1. orthorhombic CaLaRu2Ge2 (Pmma): DFT-r2SCAN rigidity modulus 40 GPa, modulus of elasticity in tension 100 GPa
2. Au3Sc2GaO6 (C2/m): DFT-r2SCAN average volume per atom 13.2 A^3/atom
3. Cu2CoSiS4 (I-42m): DFT-HSE06 theoretical lowest direct bandgap 2.28 eV
4. monoclinic Zn3Ta2O8 (C2/c), Au at an interstitial site (Au_i): r2SCAN, against HSE06's band edges donor level below the CBM 1.58 eV, depth ΔE of the deepest defect level from the closer of Ec and Ev 1.58 eV, acceptor transition level relative to the valence band maximum 3.87 eV
5. rhombohedral MnNi2Ga4 (R-3m): DFT-r2SCAN largest local moment 3.46 Bohr magnetons, saturation magnetisation μ_0M_s 0.00 T, magnitude of the spin polarization at the Fermi level 0.00 %, E(lowest non-FM order) − E(FM) -40 meV per magnetic atom
6. tetragonal MgBe3Se4 (P-4m2): DFT-r2SCAN mass density 3.96 g/cm^3, energy relative to the most stable decomposition products 50 meV atom⁻¹, cohesive energy (E_coh) 3.93 eV/atom
7. triclinic Ni7RhAs7Se8S (P1): DFT-r2SCAN net magnetic moment μ 0.00 μB per atom
8. cubic MgHf16Ni31Al16 (I-43m): DFT-r2SCAN average volume per atom 13.9 A^3/atom
9. triclinic AgBi2TaO4(TeO3)2 (P-1): DFT-HSE06 net magnetic moment μ 0.00 μB per atom
10. triclinic TlIn5GaO9F3 (P1): DFT-HSE06 theoretical lowest direct bandgap 2.54 eV, theoretical Eg (with SOC) 2.39 eV
11. (01-18) rhombohedral ScZr2N2 surface (R-3m): r2SCAN+rVV10 work function 3.14 eV
12. Cd2Zn2PSeSBr (P21): DD-r2SCANH with spin-orbit coupling theoretical band gap 2.67 eV
13. orthorhombic PrPt (Pnma): DFT-r2SCAN bulk elastic modulus 98 GPa
14. rhombohedral AgTi8P4S8 (R-3m): DFT-r2SCAN rigidity modulus 30 GPa, modulus of elasticity in tension 76 GPa
15. cubic ZrNi4Zn (F-43m), C at an interstitial site (C_i): DFT-r2SCAN binding energy of a single interstitial C atom -2.00 eV, V(host + one C atom) − V(host) 8.0 Å3, net spin moment change of the simulation cell after inserting one carbon atom 0.00 Bohr magnetons
16. orthorhombic KBa7Ni9Ru3Zn4GeAs15 (Pmm2): DFT-r2SCAN average volume per atom 21.1 A^3/atom
17. (013) orthorhombic ZrPt2 surface (Pnma): the study of adsorption in HSE06 (starting from r2SCAN's structures) energy of hydrogen adsorption with the Heyd–Scuseria–Ernzerhof (HSE06) functional -0.56 eV, adsorption energy E_ads of OH calculated with the HSE06 hybrid functional -1.47 eV, difference in adsorption energy (H minus OH) at the HSE06 level 0.91 eV
18. Hf5Tl2B8 (R-3m): DFT-r2SCAN net magnetic moment μ 0.00 μB per atom
19. rhombohedral HgIn2S4 (R3m): r2SCAN+rVV10 bulk elastic modulus 75 GPa
20. Hf11Nb5N16 (I4mm): DFT-PBEsol mass density 12.35 g/cm^3, energy relative to the most stable decomposition products 51 meV atom⁻¹, total density of states (TDOS) at EF 0.32 per eV per atom
21. orthorhombic Nb3WCrSiB2 (Fmm2): DFT (LDA) heat of formation -0.62 eV/atom
22. triclinic Ba3In6Al6Si6O32F2 (P-1): DFT-HSE06 theoretical lowest direct bandgap 3.90 eV, theoretical Eg (with SOC) 3.89 eV
23. MgWSiO6 (P312): DFT-r2SCAN heat of formation -2.58 eV/atom
24. monoclinic Mg4FeO5 (Cm): r2SCAN+U average volume per atom 9.5 A^3/atom
25. orthorhombic LiBa2HgPSF2 (P222_1): DFT-r2SCAN net magnetic moment μ 0.00 μB per atom
26. monoclinic La2CrRuO6 (P2_1/c), neutral O vacancy (VO): DFT-r2SCAN change in total supercell magnetisation on introducing a vacancy 0.00 Bohr magnetons
27. LuTe2 (Pnnm): DFT-r2SCAN average volume per atom 33.9 A^3/atom
28. (01-12) rhombohedral RbBa2Pt8 surface (R3m): DFT-r2SCAN E_surf 0.98 J/m²
29. orthorhombic K2CuAs (Cmcm): an optimally tuned hybrid (PBE-based, with a spin-orbit correction) theoretical difference between the minimum direct gap and the fundamental gap with the optimally tuned hybrid functional 0.15 eV
30. triclinic Hf6O11F2 (P-1): DFT-r2SCAN bulk elastic modulus 104 GPa
31. monoclinic Cd3(SH)S2Cl (Pm): r2SCAN+rVV10 net magnetic moment μ 0.00 μB per atom
32. (11-21) trigonal TmCuZn2O4 surface (P-3m1): DFT-r2SCAN E_surf 1.20 J/m²